DFT results

## Ga$_{5}$RuMg (space group P4/mmm)
DFT (r2SCAN) results
ω$_{p}$: 4.64 eV
RMS Fermi velocity: 6.83 ×10⁵ m/s
ρ·λ: 16.6 ×10⁻¹⁶ Ω m²
ω$_{p}$,min: 4.60 eV
ħω_p (max): 4.66 eV
best-axis ρλ: 16.4 ×10⁻¹⁶ Ω m²

## GaNi$_{2}$Ca$_{2}$ (space group Immm)
DFT (r2SCAN) results
unscreened free-carrier plasma energy ħω_p: 4.08 eV
unscreened plasma energy (minimum over polarisation directions): 2.35 eV
lowest plasmon energy: 11.74 eV
negative of the ratio of the real to the imaginary part of the permittivity at 633 nm: 0.24
solar absorptance of an opaque sample: 40 %
visible light transmittance of a 10 nm film: 33 %